Calculated properties

Within DFT-r2SCAN, hexagonal N<sub>3</sub>Ta<sub>2</sub>Zr (P6<sub>3</sub>/mmc, No. 194) is found to have a ρ<sub>calc</sub> of 12.16 g/cc, a mean nearest-neighbor separation of 2.229 Å, a cell length a of 2.973 Å, a lattice constant c of 17.67 Å and a mean distance d<sub>avg</sub> of the 6 nearest atoms from the Zr site of 2.339 Å.